DFT results

B on Si's site near the interface of HfO2/SiO2 on Si0.75Ge0.25(001) strained to Si, 3.1 Å deep in Si$_{0.75}$Ge$_{0.25}$, from interface 1 at its top (001) face bordering SiO$_{2}$ by HISS (remark: one site in one model; shallow levels aren't counted) → stable charge across the gap of Si0.75Ge0.25 -1 e
GaN in the P63mc structure containing 9.2×10²⁰ magnesium impurities per cubic centimeter on 2.08% of the gallium lattice positions, periodically doped with neutral impurities, r2SCAN cell parameters from before doping, excluding SOC by TASK on r²SCAN geometries (remark: not checked against measurements) → band velocity relative to the undoped band's (corrected for the array's band folding, at the Fermi surface) 0.93, spectral weight kept by the unfolded band (at the Fermi surface) 91 %, share of the band on Mg (at the Fermi surface) 0.4 %, share of the band on the replaced atom before doping (at the Fermi surface) 0.5 %
gas-phase dissociative ionization e⁻ + SiCl2(OMe) → SiCl(OMe) + Cl⁺ + 2 e⁻ by CCSD(T)//ωB97X-D3(BJ) (remark: not checked against measurements) → thermochemical threshold energy at 0 K 15.53 eV
a-InGaZnO$_{4}$ functionalized with OH at 6.9 groups/nm², F atom (bonded to In of the surface; F-surface In 2.09 Å) of reacted ClF3 (split into ClF2O (with O from the slab, on In) and F (on In)), adsorbate coverage of 0.86 per nm² by r²SCAN ΔSCF on r²SCAN+rVV10 geometries (remark: its lab check passed, but had no case like this; one small patch, and a learned potential made the glass; the surface is metastable, as it has a lower form; other products may be lower) → core-level F 1s binding energy (from the vacuum level of the adsorbate-free surface, calibrated to one measured line) 687.77 eV
wurtzite-type GaN with scandium substituted on 50% of the cation sites, film orientation (0001), 0% biaxial strain, single quasi-random Ga$_{24}$Sc$_{24}$N$_{48}$ supercell, mono-domain by r²SCAN (remark: not checked against measurements) → elastic constant C11 264 GPa, elastic constant C12 145 GPa, elastic constant C13 127 GPa, elastic constant C33 157 GPa, elastic constant C44 81 GPa
CoSi$_{2}$ (Fm$\bar{3}$m), interstitial Ta (Ta$_{\mathrm{i}}$) diffusion by PBEsol on r²SCAN geometries (remark: not checked against measurements) → migration barrier (in all three dimensions) 2.85 eV, solution energy at the highest saddle (against bulk Ta) 3.12 eV
H:Si$_{0.5}$Ge$_{0.5}$(100)-2×1 with both atoms of every dimer singly H-terminated, band of the Ge-H stretch of GeH bonded to two Ge and Si (one mode per cell) at the reacting site after the step Si-H* + Hf(NMe2)4 → Si-Hf(NMe2)3* + HNMe2, A$_{cell}$ = 1.2 nm² by r²SCAN+rVV10 (remark: one random arrangement of the alloy; the product may have lower forms) → mean length of the stretching bonds 1.549 Å, Cartesian force constant between the bond's two atoms (along the bond) 14.3 eV/Å²
low quartz (SiO$_{2}$), substitutional Ge on the Si site next to substitutional P on the Si site, charge 0, spin 1/2, about C1 symmetry, nucleus: Si with 4 O at 1.60 to 1.62 Å, 3.15 Å from the atom with the most spin by r²SCAN on HSE06 geometries (remark: this charge is never the stable one; the isotropic part lacks core polarization) → isotropic ²⁹Si hyperfine coupling a -15.8 MHz, axial ²⁹Si hyperfine coupling b (A∥ = a + 2b) -1.18 MHz
clean Cu(111), N atom (bonded to 2 C and Si; one of 3 alike) of intact adsorbed SiH(NMe2)3, adsorbate coverage of 1.14 per nm² by r²SCAN on r²SCAN+rVV10 geometries (remark: the hole is probably overscreened in this small cell) → Bader charge of N (with the core hole, counting its charge) -1.34 e, adsorbate's gain of Bader electrons with the core hole (which overstates the charge transfer) 0.42
third transition structure along the Si–N scission pathway for the aqueous reaction of HF$_{2}$⁻ with silicon nitride modeled as a Si(NHSiH$_{3}$)$_{2}$F-NHSiH$_{3}$ cluster, 3 further explicit waters, etchant at 1 mol/L, associative path; at this point: Si-N breaks by B3LYP-D4/C-PCM → Si-N distance (bond to the leaving group) 2.681 Å, magnitude of the imaginary frequency 61 cm-1
HfO$_{2}$:Ca (3.12 cat%) in the monoclinic P21/c phase with compensating V_O on 1.56% of sites, coherent with the (111) plane of the polar phase at +1% biaxial strain, in its own most stable orientation, one SQS supercell (Hf$_{31}$CaO$_{63}$) by r²SCAN (remark: not checked against measurements) → shortest edge of the pseudocubic cell 4.934 Å, middle edge of the pseudocubic cell 5.099 Å, longest edge of the pseudocubic cell 5.295 Å
organosilicate glass (SiCOH) with two methyl groups to three Si (modelled as Si27C18O45H54), reaction Si-O + HF → Si-F + H-O of one molecule with one Si-O bond, at one 1.63 Å bond picked for a low transition state, with the attacked Si bonded to 3 O and 1 C, and the leaving O to 2 Si at an angle of 134° to the bond by r²SCAN on r²SCAN+rVV10 geometries (remark: barely checked against measurements; the glass is a bond-switching model; probably about 0.2 eV too low, to judge by coupled cluster on molecules; the highest of 2 saddles) → transition-state energy (relative to the free gas and the empty glass) 0.69 eV, activation barrier (from the molecule's lowest state beside the bond) 1.01 eV
H interstitial near the SiO$_{2}$/4H-SiC(1$\bar{1}$00) interface, depth of 1.8 Å in amorphous SiO$_{2}$ from interface 1, 1 O neighbor(s) in charge state +1, 1 O neighbor(s) in charge state -1 by TASK (remark: one site in one model; the H stays a proton, with its electrons on the stack's own atoms; the same calculation in HSE06 missed its lab check) → effective correlation energy U (charge 0) 0.48 eV
otherwise H-terminated Si(001)-2×1, band of the Si-H stretch of SiH bonded to Ge and two Si (one mode per cell) at the reacting site after the step SiH4(g) → SiH3* + H* (at the two atoms of one dimer (bare Si and bare Ge)), A$_{cell}$ = 2.4 nm² by r²SCAN+rVV10 (remark: the product may have lower forms) → mean length of the stretching bonds 1.493 Å, Cartesian force constant between the bond's two atoms (along the bond) 16.1 eV/Å²
clean W(110), Cl atom (in AlCl; bonded to Al) of reacted AlCl3 (split into AlCl (on W) and 2 × Cl (on W)), adsorbate coverage of 0.88 per nm² by r²SCAN on r²SCAN+rVV10 geometries (remark: other products may be lower; a charge-transfer final state, so the main line may lie higher) → Bader charge of Cl (with the core hole, counting its charge) -0.07 e, adsorbate's gain of Bader electrons with the core hole (which overstates the charge transfer) 0.91
gas-phase TS connecting the reactants WCl$_{5}$ and Si(OCH$_{3}$)(OSiH$_{3}$)$_{3}$ with the products W(CH$_{3}$O)Cl$_{4}$ and SiCl(OSiH$_{3}$)$_{3}$, doublet path; second reactant: a molecular model of a methoxy group; surface modeled: silica by ωB97X-D3(BJ) → W-Cl distance (breaking bond) 2.45 Å, W-Cl Mayer bond order (breaking bond) 0.60, Si-O distance (breaking bond) 1.87 Å, Si-O Mayer bond order (breaking bond) 0.62, W-O distance (forming bond) 2.02 Å, W-O Mayer bond order (forming bond) 0.62
CH$_{3}$CH$_{2}$CH$_{3}$(a) → CH$_{3}$CH$_{2}$CH$_{2}$(a) + H(a) on HfN(100)-Hf/N by rev-vdW-DF2 (remark: this method missed its lab check; the program warned about an electronic state) → activation barrier from the adsorbed reactant 1.28 eV, energy of the transition state relative to the gas-phase reactant 0.88 eV
β-Ga$_{2}$O$_{3}$ (C2/m), substitutional Cu on the Ga site, 6-fold O-coordinated Ga site, mean distance 2.00 Å, total magnetic moment 2 μB for q = 0 and 1 μB for q = -1 by DD-r²SCAN (remark: such values missed their lab check) → vertical emission energy if radiative (electron capture at charge 0) 1.78 eV, vertical photoionization energy (electron release from charge -1) 3.92 eV
gas-phase reaction [ZnPh2]2 → 2 ZnPh2 by ωB97M-V//PBE0-D3(BJ) (remark: not checked against measurements; the dimer is a loose pair) → dissociation enthalpy at 298 K 56.5 kJ/mol, Gibbs energy of reaction at 298 K and 1 bar 2 kJ/mol, Gibbs energy of reaction at 500 K and 1 bar -39 kJ/mol, Gibbs energy of reaction at 700 K and 1 bar -80 kJ/mol
isolated Rh adatom on Rh(111) with 0.25 ML of Bi substituted into the surface layer by transition-state theory on PBEsol (remark: not checked against measurements; the added element's arrangement is assumed; the prefactor is assumed, and may be tenfold off) → rate per path of exchange with a surface atom (25 °C) 0.31 s⁻¹, rate per path of exchange with a surface atom (100 °C) 99 s⁻¹, rate per path of exchange with a surface atom (250 °C) 71000 s⁻¹, rate per path of exchange with a surface atom (400 °C) 2.7e+06 s⁻¹
excess Au atom in non-crystalline Ta$_{4}$N$_{5}$, largest interstitial voids as initial sites, relaxed, arithmetic mean over sites by r²SCAN (remark: a learned potential made the glass) → Bader charge of Au (at rest) -0.66 e, Bader volume of Au (at rest) 21.9 Å³, magnetic moment of Au (at rest) 0.0 μB, distance from Au to its nearest atom (at rest) 2.50 Å
benzotriazole adsorbed on hydroxylated anatase TiO2(001), with 4.7 terminal OH per nm², molecular adsorption, coverage 0.78 nm⁻² by ωB97M-V//r²SCAN+rVV10 (remark: not checked against measurements; the real surface's reconstruction is left out) → adsorption energy (negative if bound) -1.17 eV
4H-SiC (P63mc), vacancy of C next to a vacancy of Si, 4H polytype, charge -1, spin 1/2, on the quasi-cubic site of C and the quasi-cubic site of Si, about Cs symmetry, nucleus: Si with 4 C at 1.84 to 1.90 Å, 1.84 Å from the atom with the most spin by HSE06 (remark: the isotropic part lacks core polarization) → principal ²⁹Si hyperfine value (smallest in size) 28.1 MHz, principal ²⁹Si hyperfine value (middle in size) 29.1 MHz, principal ²⁹Si hyperfine value (largest in size) 31.0 MHz
gas-phase ion-pair formation e⁻ + InCl2(dmp) → InCl2⁻ + dmp⁺ (rearranged) + e⁻, dmp: 3-dimethylaminopropyl by r²SCAN-D4//ωB97X-D3(BJ) (remark: not checked against measurements) → thermochemical threshold energy at 0 K 5.18 eV